{"compound": "Au₃Cu₃Sn₂", "space_group": "Amm2", "system": "under uniaxial strain of -4.5% in the [010] direction, other dimensions fixed", "method": "r²SCAN", "average nearest-neighbor distance [angstrom]": 2.647, "shortest Sn–neighbor distance in the first coordination shell [angstrom]": 2.716, "maximum distance from Sn to its first-shell neighbors [angstrom]": 3.202}
{"compound": "ordered AgBr₀.₇₅Cl₀.₂₅", "space_group": "Pm3̄m", "system": "in the unit cell of Na₄Br₃Cl", "method": "GGA-PBE", "average nearest-neighbor distance [angstrom]": 2.983, "average nearest-neighbor distance at the 6-coordinate Ag site [angstrom]": 2.983}